Calculations on C on O's site next to Mg on Al's site in α-Al2O3 in R-3c (charge 0, spin 1/2, about C1 symmetry, nucleus: Al with 5 O at 1.87 to 1.98 Å and 1 C at 1.94 Å, 1.94 Å from the atom with the most spin) with PBEsol on HSE06 geometries (remark: the isotropic part lacks core polarization) yield a ²⁷Al isotropic hyperfine coupling constant of -33.7 MHz and a ²⁷Al anisotropic hyperfine constant b (A∥ = a + 2b) of -0.39 MHz.
Calculations on an O atom (bonded to H and O) of intact adsorbed H2O2 on clean W(110) surface (coverage 0.88 per nm²) with PBEsol ΔSCF on r2SCAN+rVV10 geometries (remark: not checked against measurements; at best metastable, as a reacted form is lower) yield a vacuum-referenced O 1s binding-energy shift ΔE_b (adsorbate-free work function φ added) from O attached to H and O in gaseous H₂O₂ of -4.95 eV.
Calculations on C-substituted GaP (F-43m, 3.12% C occupancy on the P site, 7.7×10²⁰ cm⁻³) (periodic array of neutral dopants, at the undoped r2SCAN lattice, no spin-orbit coupling) with TASK on r2SCAN geometries (remark: not checked against measurements) yield an energy separation of the L valley from the lowest conduction band minimum in the undoped crystal of 0.232 eV, a doping-induced shift of the L valley relative to the conduction band edge of -0.051 eV, an energy of the zone-centre electron valley measured from the conduction-band edge, without doping of 0.797 eV and a conduction valley shift (E_Γ − E_c)_doped − (E_Γ − E_c)_undoped of -0.090 eV.
With ωB97X-D3(BJ), we obtain for gaseous Cu(nacnac)(PF3)⁺ (doublet, cation of: (N,N'-dimethyl-2,4-pentanediiminato)(trifluorophosphine)copper) a zero point energy (ZPE) of 5.570 eV.
Calculations on the Ar–vacancy complex in iridium (Ir) in Fm3̄m (Ar next to 12 Ir, including the vacancy's formation, Ar taken from Ar gas) with RPBE on rescaled r2SCAN geometries (remark: not checked against measurements) yield an energy of solution ΔE_sol (ZPE not included) of 8.49 eV and an energy of dissolution (r2SCAN ZPVE included) of 8.53 eV.
Calculations on Mg replacing Ga in Ga₃AlP₄ in P4̄3m (an ordered alloy) with r2SCAN with HSE06 band edges + a hydrogenic model with r2SCAN's band mass (remark: this method missed its lab check) yield a (0/-) defect level above the top of the valence band of 0.08 eV and a (0/-) defect level below the bottom of the conduction band of 2.21 eV.
Calculations on an O atom (of a hydroxyl; neighbours In at 2.13 Å (which has 6 O), In at 2.19 Å (5 O), In at 2.30 Å (6 O); H at 1.000 Å; 1.0 Å from the defect) at interstitial H (charge +1; as a hydroxyl; nearest metals Ga at 2.5 Å, In at 2.6 Å, In at 2.6 Å, In at 2.9 Å and In at 2.9 Å) in amorphous In-Ga-O with In:Ga = 1:2 (1 eV broadening, energy scale calibrated to ZnO's measured peak) with r2SCAN with half a core hole (remark: not checked against measurements; a learned potential made the glass; includes a lasting rearrangement of the glass) yield a cross section at the 1st of 3 maxima in the O K-edge NEXAFS spectrum of 0.64 Mb, a maximum cross-section σ_max of O K-edge absorption peak 2 of 3 of 1.24 Mb and an oxygen K-edge X-ray absorption cross section at peak 3 of 3 of 1.29 Mb.
With r2SCAN+rVV10//rev-vdW-DF2, we obtain for the reaction Rh(CH2CHCH2)(CO)2* + O* → Rh(CH2CHCH2)(CO)* + CO2* on Rh(100) (remark: the same calculation in rev-vdW-DF2 missed its lab check; the saddle is only one stage's, and another may be higher; DFT didn't follow the whole path) an E_act vs. separately adsorbed reactants of 1.21 eV.